Simulation summary

Task: estimate the r²SCAN result for ZrRuSb [F-43m].
Answer: density 8.29 g/cm³, energy above competing phases 60 meV/atom, cohesive energy 5.51 eV/atom and states at Fermi level 1.32 per eV per atom

Q: What does r²SCAN give for ZnGa2SnN4 [Cmc21]?
A: The density is 6.37 g/cm³, the energy above competing phases is 11 meV/atom and the cohesive energy is 4.06 eV/atom.

When Co2O3 (hexagonal) is measured, the density is 5.18 g/cm³.
Task: estimate the r2SCAN+U+rVV10 result for Co2O3 [C2/m].
Answer: density 5.29 g/cm³ and energy above competing phases 292 meV/atom

Experiment gives VO2Cl (phase not stated) a density of 2.29 g/cm³ (293 K, pycnometry).
Task: estimate the r2SCAN+rVV10 result for VO2Cl [P4/n].
Answer: density 2.80 g/cm³ and cohesive energy 5.11 eV/atom

Task: estimate the r²SCAN result for Pd₁₈P₂₃S₁₃ [P1].
Answer: density 5.16 g/cm³, energy above competing phases 26 meV/atom, cohesive energy 4.00 eV/atom and states at Fermi level 0.15 per eV per atom

Task: estimate the r²SCAN result for V₂Al₅Ge [P-4m2].
Answer: density 4.46 g/cm³, cohesive energy 4.14 eV/atom and states at Fermi level 0.414 per eV per atom

Task: estimate the r²SCAN result for Ta₃Be₂Si [Pnma].
Answer: density 11.95 g/cm³, energy above competing phases 16 meV/atom, cohesive energy 6.51 eV/atom and states at Fermi level 0.35 per eV per atom

In the lab, NiO (Fm-3m) shows a cohesive energy of 4.8 eV per atom. In the lab, NiO (bunsenite, Fm-3m) shows a density of 6.809 g/cm³ (X-ray density).
Q: What does r²SCAN give for wurtzite NiO?
A: The density is 5.75 g/cm³, the energy above competing phases is 310 meV/atom and the cohesive energy is 4.60 eV/atom.

Q: What does r2SCANh give for Mg₁₅BeSi₁₆As₂₄P₈ [P1]?
A: The density is 3.33 g/cm³ and the energy above competing phases is 14 meV/atom.

Q: What does r2SCAN+rVV10 give for InGa₃Te₄ [R3m]?
A: The density is 5.47 g/cm³, the energy above competing phases is 18 meV/atom and the cohesive energy is 3.12 eV/atom.

Measurements on CdIn2Se4 (I-4) find a density of 5.54 g/cm³ (β).
Task: estimate the r2SCAN+rVV10 result for beta-CdIn₂Se₄ [I-4].
Answer: density 5.45 g/cm³, energy above competing phases -25 meV/atom and cohesive energy 3.19 eV/atom

Task: estimate the r²SCAN result for Sc2SiAs [Cmcm].
Answer: density 4.12 g/cm³, energy above competing phases 31 meV/atom, cohesive energy 5.10 eV/atom and states at Fermi level 0.30 per eV per atom

Task: estimate the HSE06 result for Cu₇MgMo₃O₁₆(SO₄) [Pm].
Answer: density 4.31 g/cm³ and energy above competing phases 42 meV/atom

Task: estimate the r2SCAN+rVV10 result for LiPt2 [P-3m1].
Answer: density 15.48 g/cm³, cohesive energy 4.98 eV/atom and states at Fermi level 0.448 per eV per atom

Task: estimate the r2SCAN+rVV10 result for Ba₂NbAs₃ [Pnma].
Answer: density 5.26 g/cm³, energy above competing phases 27 meV/atom and cohesive energy 4.52 eV/atom

Task: estimate the r²SCAN result for Sc₃MgCu₄ [Im-3m].
Answer: density 5.17 g/cm³, energy above competing phases 45 meV/atom, cohesive energy 3.87 eV/atom and states at Fermi level 0.67 per eV per atom

Task: estimate the r²SCAN result for BaOs₂B₂ [I4/mmm].
Answer: density 9.73 g/cm³, energy above competing phases -16 meV/atom, cohesive energy 6.40 eV/atom and states at Fermi level 0.72 per eV per atom

Task: estimate the r²SCAN result for AcP [P6₃/mmc].
Answer: density 6.85 g/cm³ and cohesive energy 5.19 eV/atom

Task: estimate the r2SCAN+rVV10 result for AlZrTe [P4/nmm].
Answer: density 6.12 g/cm³, cohesive energy 4.78 eV/atom and states at Fermi level 0.442 per eV per atom

Task: estimate the r²SCAN result for FeIr4B2 [P-3m1].
Answer: density 16.74 g/cm³, energy above competing phases 64 meV/atom, cohesive energy 6.67 eV/atom and states at Fermi level 0.46 per eV per atom

Task: estimate the r²SCAN result for NbVO₅ [Pnma].
Answer: density 3.22 g/cm³, energy above competing phases -35 meV/atom and cohesive energy 6.33 eV/atom

Task: estimate the r2SCAN+rVV10 result for Cd₄Te₃S [I-42m].
Answer: density 5.62 g/cm³, energy above competing phases 17 meV/atom and cohesive energy 2.56 eV/atom

Q: What does r²SCAN give for CaCoRuSi₂ [P4/nmm]?
A: The density is 5.42 g/cm³, the energy above competing phases is 129 meV/atom, the cohesive energy is 5.03 eV/atom and the states at Fermi level is 0.69 per eV per atom.

Task: estimate the r2SCAN+rVV10 result for ScPd₂ [P6₂22].
Answer: density 8.75 g/cm³, energy above competing phases 41 meV/atom, cohesive energy 5.23 eV/atom and states at Fermi level 0.45 per eV per atom